Simulation summary

With PBEsol, we obtain for a (11-20)-oriented C₂Si surface in P3m1, no. 156 (film thickness 7.3 Å) a WF of 4.88 eV.
Calculations on a (100)-oriented Al₂NiNb surface in I-4m2, no. 119 (film thickness 7.6 Å) with PBE yield a WF of 4.01 eV.